r²SCAN predicts that a (100) slab of monoclinic Ga$_5$P$_3$As$_2$ [C2] (17.5 Å thick layer) has a γ$_{surf}$ of 1.27 J m-2.
LDA gives a (10$\bar{1}$1) slab of hexagonal Mn$_2$Te$_3$ [P6$_3$/mcm] (4.0 Å thick layer) (remark: doubtful: it includes the strain energy of another functional's geometry) a γ$_{surf}$ of 0.64 J m-2.